Al2ScN3 (Imm2, orthorhombic)
functional: DFT (r2SCAN)
remark: without LO-TO splitting
maximum zone-center phonon frequency (no LO-TO splitting): 693 cm-1